Zr8N5 [P-4m2], dilute Bi solute | PBEsol | heat of solution of Bi on Zr's site: 3.10 eV | heat of solution of Bi on Zr's site at saturation: 3.95 eV | change of volume by one atom of Bi on Zr's site: 6.3 Å³
ScZr5N4 [C2/m], dilute Bi solute | r2SCAN | heat of solution of Bi on Zr's site: 2.63 eV | heat of solution of Bi on Zr's site at saturation: 3.49 eV | change of volume by one atom of Bi on Zr's site: 6.3 Å³